With r2SCAN, we obtain for Ir3Fe [No. 139] a density of 19.05 g/cm³, an energy above competing phases of 16 meV/atom, a cohesive energy of 6.61 eV/atom and a states at Fermi level of 0.62 per eV per atom. Experiment gives Ir3Fe (chengdeite, Pm-3m) a density of 19.3 g/cm³ (X-ray density). Calculations on Nd3TlTe2 [No. 62] with r2SCAN yield a density of 7.62 g/cm³, an energy above competing phases of -1 meV/atom and a states at Fermi level of 0.31 per eV per atom. With r2SCAN, we obtain for Ga6Y [No. 125] a density of 6.38 g/cm³, an energy above competing phases of -7 meV/atom, a cohesive energy of 3.37 eV/atom and a states at Fermi level of 0.14 per eV per atom. Calculations on Mo2La2O9 [No. 1] with r2SCAN yield a density of 5.49 g/cm³, an energy above competing phases of 18 meV/atom and a cohesive energy of 6.31 eV/atom. With r2SCAN+rVV10, we obtain for Ca2ZrTiSi2O10 [P-1] a density of 3.77 g/cm³, an energy above competing phases of 12 meV/atom and a cohesive energy of 6.77 eV/atom. Calculations on Al31Si [No. 221] with r2SCAN yield a density of 2.82 g/cm³, an energy above competing phases of 18 meV/atom and a states at Fermi level of 0.34 per eV per atom. With r2SCAN+rVV10, we obtain for YCa4Te5 [No. 139] a density of 4.74 g/cm³, an energy above competing phases of 15 meV/atom, a cohesive energy of 4.41 eV/atom and a states at Fermi level of 0.19 per eV per atom. With r2SCAN, we obtain for Al31ZnV64C32 [No. 187] a density of 4.99 g/cm³, an energy above competing phases of 0 meV/atom, a cohesive energy of 5.71 eV/atom and a states at Fermi level of 0.57 per eV per atom. Calculations on Mg2HgSe3 [Cmc21] with r2SCAN yield a density of 4.93 g/cm³, an energy above competing phases of 13 meV/atom and a cohesive energy of 2.97 eV/atom. Calculations on In4Sc8ZnO18 [No. 143] (spin-unpolarized) with r2SCAN yield a density of 5.13 g/cm³ and a cohesive energy of 5.96 eV/atom. Calculations on IrBa2O3 [No. 71] with r2SCAN yield a density of 8.17 g/cm³, an energy above competing phases of 63 meV/atom, a cohesive energy of 5.41 eV/atom and a states at Fermi level of 0.27 per eV per atom. Calculations on spinel Al2ZnS4 with r2SCAN yield a density of 3.27 g/cm³, an energy above competing phases of -27 meV/atom and a cohesive energy of 4.13 eV/atom. Experiment gives Al2ZnS4 (Fd-3m) a density of 3.29 g/cm³ (spinel, X-ray density).